First-principles data

- PuCoC2 (space group Amm2), +1.5% isotropic strain within the (001) plane: GGA-PBEsol distance from plutonium to the furthest atom in its first coordination sphere 2.978 Å, (001) out-of-plane strain -1.338 %